Computed values

With RPBE ΔSCF on r2SCAN+rVV10 geometries, we obtain for a surface Ru atom (bonded to H, 6 Al and 4 Ru; level with the adsorbate-free surface's top heavy atom) beside reacted RuCp2 (split into C10H9Ru (on Al and Ru) and H (on Ru)) on pristine RuAl(110) (at a coverage of 1.00/nm²) (remark: its lab check passed, but had no case like this; other products may be lower) a Ru 3d5/2 core-level shift with respect to the substrate line of -0.08 eV.